Computed values

Task: estimate the HSE06 result for a C atom (bonded to 1 C at 1.47 Å and 3 Si at 1.70 to 1.97 Å; bonded to the added C; 5.5 Å into the 4H-SiC from the interface at the Si face (0001) of 4H-SiC) at interstitial C (charge -2; 6.6 Å into the 4H-SiC from the interface at the Si face (0001) of 4H-SiC) in a stack of SiO2 on 4H-SiC(0001) and (000-1) (remark: one small model of the interface).
Answer: intrinsic-atomic-orbital (IAO) charge of C (ground state) -0.98 e